WMnGa2O8 (Cmmm, #65) by DFT (PBEsol) -> lowest optical phonon at the zone centre (negative if imaginary) 26.08 cm⁻¹
CaSrBa2 (Cm, #8), calcium-site hafnium (Hf_Ca), substitution level 1/9 by DFT (PBEsol) (remark: doubtful: a missing or small moment may come from starting with too little spin, or none) -> density of states within about 0.4 eV of the Fermi level 1.534 states/eV per atom
Ga2InAs2Sb (I-4m2, #119), (1 0 0) slab, film 4.2 angstroms in thickness by optPBE-vdW -> electron affinity 4.19 eV
VTa4Ge3 (C2/c, #15), neutral germanium antisite on the tantalum site (Ge_Ta), 32-site supercell by r2SCAN meta-GGA -> density of states within about 0.4 eV of the Fermi level 0.513 states/eV per atom
In3AuSr2 (Cm, #8), neutral vacant gold site (Va_Au), 24-site supercell by r2SCAN meta-GGA -> mean outward shift of the defect site's first shell of neighbours 0.076 Å, largest shift of a host atom 0.163 Å
Ni2Sn2Sb (P-1), Bi substituting for Sb, 1 in 6 by r2SCAN meta-GGA -> density of states within about 0.4 eV of the Fermi level 0.436 states/eV per atom
TaLaN2O (Pmc2_1, #26), neutral vacant tantalum site (Va_Ta), 40-site supercell by DFT-LDA (remark: doubtful: the moment doesn't fit the electron count, so bands are partly filled on this k-mesh) -> net spin moment of the cell 2.868 μB, largest spin moment on one atom 0.522 μB
CrRu3 (P63/mmc), (0001) surface, 6.3 Å film by SevenNet-0 (machine-learned potential) -> surface energy 2.47 J/m²
TaCrSr2O6 (I4/m, #87), strontium-site sodium (Na_Sr), substitution level 1/8 by DFT (PBEsol) (remark: not the ground state) -> net spin moment of the cell 11 μB, largest spin moment on one atom 2.201 μB
inverse trirutile WCr2O6 (P4_2/mnm, #136), neutral tungsten antisite on the chromium site (W_Cr), 36-site supercell by PBEsol+DMFT (remark: not the ground state) -> largest lasting moment of a d shell in the paramagnet 2.952 μB, largest instantaneous moment of a d shell 3.109 μB
CuZr4As (P4/mcc, #124), copper-site palladium (Pd_Cu), substitution level 1/4 by GAM -> density of states within about 0.4 eV of the Fermi level 0.894 states/eV per atom
tin ditelluride (P6_3mc, #186), tin-site aluminum (Al_Sn), substitution level 1/8 by rVV10 -> density of states within about 0.4 eV of the Fermi level 0.655 states/eV per atom